DFT results

ZrSi2-type HfSi2, (001) slab by PBE => γ_surf 1.43 J/m^2
Pd2Pt3Ga in P63/mcm, (21-30) slab by r2SCAN => γ_surf 1.68 J/m^2
BaLaAu in P63/mmc, (10-12) slab by r2SCAN+rVV10 => γ_surf 0.32 J/m^2
AuIn2 in Fm-3m, (331) surface by PBE => γ_surf 0.52 J/m^2
RaRh in P63/mmc, (10-10) slab by r2SCAN => γ_surf 0.53 J/m^2
ordered Sn0.5Si0.5S2 in C2/m, (11-1) slab by r2SCAN+rVV10 => γ_surf 0.30 J/m^2
TaOI2 in C2/m, (100) slab by r2SCAN+rVV10 => γ_surf 0.13 J/m^2
WS3 in P21/m, (10-1) surface by r2SCAN+rVV10 => γ_surf 0.17 J/m^2
LaRuSn in P4/nmm, (001) surface by r2SCAN => γ_surf 0.40 J/m^2
Lu5Ir3 in P63/mcm, (0001) slab, alt. termination by r2SCAN => γ_surf 1.20 J/m^2
LaPd3Se4 in Pm-3n, (211) slab by r2SCAN+rVV10 => γ_surf 0.86 J/m^2
Yb2Th3 in P-3m1, (0001) slab by r2SCAN+rVV10 => γ_surf 0.87 J/m^2
rhombohedral SmAlO3, (12-32) slab by r2SCAN => γ_surf 1.72 J/m^2
PbCdI3 in P-3m1, (0001) slab by r2SCAN+rVV10 => γ_surf 0.10 J/m^2
Ba2CuO2I in R-3m, (10-14) surface by r2SCAN+rVV10 => γ_surf 0.45 J/m^2
A15 Ta3Sb, (110) slab by r2SCAN+rVV10 => γ_surf 2.39 J/m^2